Simulation summary

| formula | system | method | remark | result |
|---|---|---|---|---|
| the reaction HCHO* → CH2* + O* on Ir(111) precovered with 7.8 Cl per nm² | 1.03 nm² cell | rev-vdW-DF2 | not checked against measurements; the layer rearranges into a higher form than its reference, and a lower one may exist; an adsorbed state may be short-lived; the search may have missed a lower arrangement of the layer | reaction energy (each species adsorbed separately) 0.76 eV |
| reaction Rh(acac)(cod)* + O* → Rh(acac)* + cyclo[CH(O)CH2CH2CHCHCH2CH2CH]* on Rh(100) | acac: acetylacetonate, cod: 1,5-cyclooctadiene | optB88-vdW//rev-vdW-DF2 | this method puts whole depositions too far uphill | reaction energy (each species adsorbed separately) 0.45 eV |
| the reaction CH3OH* → CH2OH* + H* on Mo(110) precovered with 2.3 (EtCp) per nm² | 1.75 nm² cell | optB88-vdW//rev-vdW-DF2 | not checked against measurements | reaction energy (each species adsorbed separately) -0.46 eV |
| bond-breaking step that turns adsorbed AlCl4 into adsorbed AlCl3 plus chlorine adatom on Al/Ru-terminated RuAl(110) | - | optB88-vdW//rev-vdW-DF2 | this method puts whole depositions too far uphill | reaction energy (each species adsorbed separately) -0.45 eV |
| Si2H6* dissociation to SiH3SiH2* + H* on the Co/Si termination of CoSi(100), EtCp-precovered at 1.9 nm⁻² | lateral cell area: 1.56 nm² | RPBE//rev-vdW-DF2 | not checked against measurements; it may split as it lands | reaction energy (each species adsorbed separately) -0.28 eV |
| the reaction Zr(CH3NCH2)* → Zr* + CH3NCH2* on Al-terminated D023-ZrAl3(110) | - | RPBE//rev-vdW-DF2 | this method puts whole depositions too far uphill | reaction energy (each species adsorbed separately) 0.80 eV |
| the reaction AlH(dmap)* → AlH* + dmap* on Al-terminated NiAl(100) | dmap: 1-dimethylamino-2-propoxide | optB88-vdW//rev-vdW-DF2 | this method puts whole depositions too far uphill | reaction energy (each species adsorbed separately) -0.13 eV |
| the reaction SiHBr3* → SiHBr2* + Br* on Si-terminated hexagonal MoSi2(10-11) | - | r2SCAN+rVV10//rev-vdW-DF2 | not checked against measurements; the surface itself rearranges; a bond is so stretched that an adsorbate may be little more than its pieces | reaction energy (each species adsorbed separately) -1.49 eV |
| bond-breaking step that turns adsorbed CH3C(CH)N into adsorbed CH2C(CH)N plus hydrogen adatom on Co/Si-terminated CoSi2(110) | - | r2SCAN+rVV10//rev-vdW-DF2 | not checked against measurements | reaction energy (each species adsorbed separately) -0.20 eV |
| elementary step AlI3(ads) + CuI(ads) → AlI4(ads) + Cu(ads) on θ-CuAl2(101) (Al/Cu termination) | - | optB88-vdW//rev-vdW-DF2 | this method puts whole depositions too far uphill | reaction energy (each species adsorbed separately) 0.75 eV |
| Si(100)-(2×1), with one H on each dimer atom | etch step (*Si)SiI3 → *SiI + SiI2(g) (SiI2 leaving; once the site has reacted with 2 HI), 1.18 nm² cell | HSE06-D3(BJ)//r2SCAN+rVV10 | r2SCAN+rVV10 missed its lab check on desorption; may include the relief of strain in an etched pit | reaction energy (to the separated products) 1.88 eV; desorption energy of the gaseous product 0.91 eV |
| α-cristobalite SiO2(101) surface with 4.9 single silanol groups/nm² | reaction O-SiH2(NEt2)* + N2H4 → O-SiH2(NHNH2)* + HNEt2 (co-reactant's ligand exchange; following O-H* + SiH2(NEt2)2 → O-SiH2(NEt2)* + HNEt2; the grafted Si is bonded to one O of the surface), lateral cell size 1.63 nm² | r2SCAN+rVV10 | not checked against measurements; the by-product is still bonded | reaction energy (from the separated reactants to the adsorbed products, before desorption) -0.22 eV; desorption energy of the gaseous product 0.31 eV |